Simulation summary

When Ge_In-substituted γ-InSe (R3m) at an Ge fraction of 6.25% on the In site, 1.1×10²¹ cm⁻³ (bulk, supercell with neutral dopants, site next to 3 Se and 1 In in the upper (+z) half-layer, fixed undoped r2SCAN+rVV10 lattice, Wyckoff site symmetry 3m, spin-orbit coupling omitted) is calculated with TASK on r2SCAN+rVV10 geometries (remark: not checked against measurements; another form is close in energy, and other methods may prefer it; its carriers are neither clearly free nor bound; the conduction band edge is ill-defined), the shift on doping of the lowest level into which the conduction band edge splits (minority spin) is -0.749 eV, the spectral weight of the lowest level into which the conduction band edge splits (minority spin) is 30 %, the shift on doping of the second-lowest level into which the conduction band edge splits (minority spin) is 0.154 eV and the spectral weight of the second-lowest level into which the conduction band edge splits (minority spin) is 65 %.
We ran PBEsol ΔSCF on r2SCAN+rVV10 geometries on a surface Al atom (bonded to 6 Al, and to O of the adsorbate; 0.3 Å above the adsorbate-free surface's top heavy atom) beside the adsorbed product of the step Cu(acac)2 → Cu(acac)* + acac* on pristine aluminum (111) substrate (coverage 0.91 × 10¹⁴ cm⁻²) (remark: its lab check passed, but had no case like this; the product may have lower forms) and found that its core-level Al 2p3/2 binding energy (from the Fermi level, calibrated to one measured line) is 73.24 eV and its core-level Al 2p3/2 binding-energy shift (relative to the substrate's own line) is 0.59 eV.
When one CO2 molecule in BSG oxide with a 4:15 B-to-Si atomic ratio (simulation cell Si₃₀B₈O₇₂) (at one cell's bottleneck, in a ring of 6 Si, 2 B and 8 O atoms, centred 1.98 Å from the nearest atom of the undisturbed glass, closest contact C to O 2.32 Å) is calculated with r2SCAN+rVV10 (remark: the glass is a bond-switching model), the length of the hop over the barrier is 3.9 Å, the largest net move of an atom of the glass in the hop over the barrier is 0.6 Å, the barrier of that single hop from its shallower side (at coarser settings) is 0.45 eV and the barrier of that single hop from its deeper side (at coarser settings) is 0.90 eV.
When an H at an O vacancy site in amorphous In W oxide with In and W in the atomic ratio 5:1 (mean across sites) is calculated with HSE06 (relaxed in HSE06) (remark: a learned potential made the glass; not checked against measurements; leaves out levels buried in the valence band, so may be too shallow; some of its traps are shallow in r2SCAN, and may ionise in a larger cell), the filled Kohn-Sham defect level relative to the conduction band minimum (charge -1) is -1.32 eV.
We ran r2SCAN meta-GGA on a Zn atom (bonded to 4 O; 3.68 Å from the defect) at interstitial H (charge -1; as H on metal; nearest metals Ga at 1.6 Å, Zn at 2.3 Å, Zn at 2.4 Å, Ga at 2.7 Å and Zn at 3.1 Å) in amorphous In-Ga-Zn oxide (In:Ga:Zn = 1:3:2) (remark: such values missed their lab check; a learned potential made the glass; usually not the lowest form at this charge) and found that its quadrupole coupling C_Q of ⁶⁷Zn is 27.2 MHz and its field-gradient asymmetry η is 0.56.
We ran ωB97M-V/C-PCM//B3LYP-D4 with no outer waters and a literature proton hydration energy on the aqueous-phase deprotonation reaction [Au(C₅H₇O₂)(H₂O)₃]²⁺ → [Au(C₅H₇O₂)(OH)(H₂O)₂]⁺ + H⁺ (ligand, in any protonation state: acetylacetonate) (remark: the same calculation in ωB97M-V/SMD missed its lab check; a structure keeps a stray imaginary mode) and found that its pKa at 25 °C is -16.5.
When a sulfur-on-oxygen substitution adjacent to a native oxygen interstitial in monoclinic hafnia in P2₁/c, #14 (minimum-energy configuration at every charge state) is calculated with r2SCAN meta-GGA (remark: not checked against measurements), the relaxation volume (charge -2, Fermi level at the valence band top) is 10.3 Å³, the relaxation volume (charge -2, Fermi level at the conduction band bottom) is 8.6 Å³, the slope of the formation energy with tensile biaxial strain in the (001) plane (charge -2, Fermi level at the valence band top) is -199 meV/% and the slope of the formation energy with tensile strain under uniaxial stress along [100] (charge -2, Fermi level at the valence band top) is -75 meV/%.
When an N atom (in a molecule with no bond to the surface; bonded to 2 C and Zr; one of 4 alike) of intact adsorbed Zr(NMe2)4 on α-cristobalite SiO2(101) with 2.4 OSiMe3 and 2.4 OH per nm² (coverage 0.61 per nm²) is calculated with PBEsol ΔSCF on r2SCAN+rVV10 geometries (remark: its lab check passed, but had no case like this; one of several forms of this termination), the core-level N 1s binding energy (from the vacuum level of the adsorbate-free surface, calibrated to one measured line) is 402.18 eV.
When an O atom (bonded to 3 In and 1 Zn; 2.88 Å from the defect) at interstitial H (charge +1; as a hydroxyl; nearest metals Zn at 2.5 Å, In at 2.6 Å, In at 2.6 Å, In at 3.3 Å and Zn at 3.4 Å) in amorphous mixed oxide of indium, gallium and zinc in the atomic proportions 4:1:1 is calculated with HSE06 on r2SCAN geometries (remark: such values missed their lab check; a learned potential made the glass), the quadrupole coupling C_Q of ¹⁷O is -1.66 MHz.
When the aqueous cleavage of the Si-O bond of Si(OH)2-O in the ring Si(OH)2O(SiH2O)2 (a cluster model of strained SiO2) by two HF (associative mechanism, 3 additional explicit waters, preformed etchant complex at 1 mol/L) is calculated with PBE0-D3(BJ)/SMD//B3LYP-D4 (remark: this method missed its lab check; the change with temperature is unreliable), the log10 of the Eyring rate per bond in s⁻¹ (80 °C, 1 mol/L of preassociated etchant) is 3.1.
When an O vacancy holding one H in amorphous Ga-Sn-Zn oxide (Ga:Sn:Zn = 1:2:4) (mean over sites) is calculated with r2SCAN + transition-state theory (remark: a learned potential made the glass; not checked against measurements), the log10 of the lowest-barrier hop's rate per second (charge +1, from H on metal to a hydroxyl, at 100 °C) is -3.6, the log10 of the lowest-barrier hop's rate per second (charge +1, from H on metal to a hydroxyl, at 250 °C) is 1.2 and the log10 of the lowest-barrier hop's rate per second (charge +1, from H on metal to a hydroxyl, at 400 °C) is 4.0.
When carbon-doped cubic BN (space group F-43m), 6.25% N-site substitution, 5.3×10²¹ cm⁻³ (without spin-orbit coupling, periodic arrangement of neutral dopant atoms, undoped bulk r2SCAN cell dimensions) is calculated with TASK on r2SCAN geometries (remark: not checked against measurements; the Fermi level is uncertain), the Fermi level below the valence band edge is 0.391 eV and the Fermi level below the conduction band edge is 5.463 eV.
When a manganese-on-silicon substitution in sinoite (disilicon dinitride oxide) (overall spin moment 4 μB when the defect charge is -1, 5 μB when it is -2) is calculated with r2SCAN meta-GGA, the mass-weighted displacement ΔQ between the charge states (-1/-2) is 2.08 amu^½ Å and the largest displacement of an atom between the charge states (-1/-2) is 0.24 Å.
We ran PBEsol on HSE06 geometries on a manganese-on-magnesium substitution in MgO (magnesia) (charge +2, spin 3/2, about Oh symmetry, nucleus: Mn with 6 O at 1.93 Å, part of the defect and with the most spin) (remark: transition-metal guests' couplings missed their lab check; the orbital term is left out, and may be large) and found that its isotropic ⁵⁵Mn hyperfine coupling a is -119 MHz and its axial ⁵⁵Mn hyperfine coupling b (A∥ = a + 2b) is 0.00 MHz.
When the aqueous conversion of [Sr(NO3)(OH)(H2O)6] (tricapped trigonal prismatic, singlet, ligand bound by 2 O) to [Sr(NO3)(OH)(H2O)5] (dodecahedral, singlet, ligand bound by 2 O) (balanced by liquid water; ligand, in any protonation state: nitrate) is calculated with ωB97M-V/SMD//B3LYP-D4 with 12 explicit outer waters and a learned potential's vibrations (remark: not checked against measurements; unsure by about 10 kJ/mol), the standard Gibbs energy change at 25 °C is 8.0 kJ/mol.
When an O atom (bonded to 2 In and 1 Ga; 3.65 Å from the defect) at an O vacancy (charge 0; the missing O was bonded to 2 In and 1 Ga; nearest metals In at 1.6 Å, Ga at 1.7 Å, In at 2.2 Å, In at 3.1 Å and Zn at 3.5 Å) in amorphous mixed oxide of indium, gallium and zinc in the atomic proportions 3:1:1 is calculated with r2SCAN meta-GGA (remark: not checked against measurements; a learned potential made the glass; with the core hole its sign may differ), the initial-state O 1s binding-energy shift (relative to its element's mean in the defect-free film) is 0.22 eV and the initial-state O 1s binding-energy shift (relative to the same atom without the defect) is 0.01 eV.
When the ligand transfer F* + Hhfac → hfac* + HF, which hands hfac to a top Zr atom (originally bonded to 6 F) on β-ZrF4(100) (1.54 nm² cell) is calculated with HSE06-D3(BJ)//r2SCAN+rVV10 (remark: not checked against measurements), the energy of the most strongly bound state found (relative to the separated reactants) is -1.20 eV and the reaction energy (from the most strongly bound state found to the separated products) is 0.69 eV.
When a chromium-on-titanium substitution in tetragonal STO in I4/mcm, #140 (overall spin moment 2 μB when the defect charge is 0, 3 μB when it is -1) is calculated with HSE06 hybrid DFT (remark: depends on the cell's size; may include a distortion of the host itself; such values missed their lab check), the relaxation energy (charge 0, from the geometry of charge -1) is 1.04 eV, the Huang Rhys factor (charge 0, from the geometry of charge -1) is 21, the effective phonon energy (charge 0, along the 0/-1 configuration coordinate) is 42 meV, the relaxation energy (charge -1, from the geometry of charge 0) is 1.21 eV, the Huang Rhys factor (charge -1, from the geometry of charge 0) is 24 and the effective phonon energy (charge -1, along the 0/-1 configuration coordinate) is 43 meV.
When CHCHCCH* + O* -> CHCCHC* + OH* on Ir (100) is calculated with optB88-vdW//rev-vdW-DF2 (remark: not checked against measurements), the reaction energy (each species adsorbed separately) is 0.20 eV.
We ran DD-RSH-CAM on interstitial copper in CdTe (cadmium telluride) (remark: a lower state may be missing; this method missed its lab check) and found that its highest stable charge is 1 e and its lowest stable charge is 0.00 e.
When an O atom (bonded to 3 In and 1 Zn; 2.64 Å from the defect) at an O vacancy with one H 2.5 Å away (charge -1; as H on metal; the missing O was bonded to 2 In and 1 Ga; the metals nearest to the vacant site are In at 1.4 Å, Ga at 1.6 Å, In at 2.2 Å, In at 3.2 Å and In at 3.5 Å) in amorphous mixed oxide of indium, gallium and zinc in the atomic proportions 10:1:1 is calculated with r2SCAN meta-GGA (remark: such values missed their lab check; a learned potential made the glass; metals trap two of the electrons, and in HSE06 such forms are almost never as stable as charge +1), the quadrupole coupling C_Q of ¹⁷O is 3.35 MHz and the field-gradient asymmetry η is 0.40.
When the etch reaction Fe(s) + 2 HCl(g) + PMe3(g) → FeCl2(PMe3)(g) + H2(g) of bulk iron in Im-3m is calculated with rev-vdW-DF2//r2SCAN+rVV10 (remark: only r2SCAN+rVV10 has a lab check's verdict), the overall reaction energy per atom removed is -0.35 eV.
We ran r2SCAN on r2SCAN+rVV10 geometries on the reaction Si-O + H2S → Si-SH + H-O of one molecule with one Si-O bond in Si₃₂P₄O₇₄ model of phosphosilicate glass with one phosphorus atom per eight silicon atoms (one site chosen for a low-lying TS, d(Si–O) = 1.62 Å, ∠Si–O–Si = 132°, 4 O on the attacked Si, 2 Si on the leaving O) (remark: barely checked against measurements; the glass is a bond-switching model; probably about 0.2 eV too low, to judge by coupled cluster on molecules) and found that its transition-state energy (relative to the free gas and the empty glass) is 1.51 eV and its activation barrier (from the molecule's lowest state beside the bond) is 1.38 eV.
When a Zn atom (bonded to 5 O; to 4 O without the defect; 2.76 Å from the defect) at interstitial H (charge -1; as a hydroxyl; nearest metals Zn at 2.0 Å, Zn at 2.3 Å, Zn at 2.5 Å, Zn at 2.5 Å and Zn at 2.8 Å) in amorphous In-Zn-O with In:Zn = 1:5 is calculated with r2SCAN meta-GGA (remark: such values missed their lab check; a learned potential made the glass; it may ionize in a larger cell; metals trap two of the electrons, and in HSE06 such forms are almost never as stable as charge +1), the quadrupole coupling C_Q of ⁶⁷Zn is 17.0 MHz and the field-gradient asymmetry η is 0.81.